First-principles data

* a-SiO₂ (4.1 OH/nm²), band of the Si-H stretch of SiH bonded to two Cl and O (one mode per cell) at the reacting site after the step O-H* + SiHCl3 → O-SiHCl2* + HCl, A_cell = 1.5 nm²: r2SCAN+rVV10 (remark: such values missed their lab check in r2SCAN+rVV10; one small patch, and a learned potential made the glass; the product may have lower forms) harmonic wavenumber 2324 cm-1, anharmonic wavenumber (Morse estimate) 2248 cm-1, harmonic wavenumber with D in place of H 1673 cm-1
* Si(001)(2×1)-H, band of the bend of SiH bonded to B and two Si (mixed with the wag of BH2 bonded to two Si; the lower in wavenumber of 2 such; one mode per cell) at the reacting site after the step BH3(g) + H* → BH2* + H2(g) (at a surface Si atom), A_cell = 2.4 nm²: GGA-PBEsol (remark: the product may have lower forms) harmonic wavenumber 529 cm-1